## amorphous-phase TiSi$_2$O$_6$, one N2 molecule, at one cell's bottleneck, in a ring of 2 Ti, 4 Si and 6 O atoms, centred 2.24 Å from the nearest atom of the undisturbed glass, closest contact N to O 2.55 Å
r2SCAN on r2SCAN+rVV10 geometries results
remark: not checked against measurements; a learned potential made the glass; bonds of the glass change
permeation energy barrier ΔE$_{perm}$ (top of the easiest pathway through the glass, with the free gas as zero): 1.21 eV
bottleneck energy of the easiest diffusion path through the glass, relative to the most stable site: 1.29 eV

## aminated monoclinic HfO2(001), with 3.8 bridging NH2 and 3.8 bridging OH per nm², surface Hf atom (bonded to 6 O, and to O of the adsorbate; 1.6 Å below the adsorbate-free surface's top heavy atom) beside reacted atomic O (turned into H2NO (with NH2 from the slab, on Hf)), coverage 0.95 per nm²
PBEsol ΔSCF on r2SCAN+rVV10 geometries results
remark: its lab check passed, but had no case like this; the surface is metastable, as it has a lower form; its calibration, in a metal, may not carry over; other products may be lower; less sure for a transition metal in a compound
BE(Hf 4f7/2) relative to E$_{vac}$ of the surface prior to adsorption (single-line experimental calibration): 20.40 eV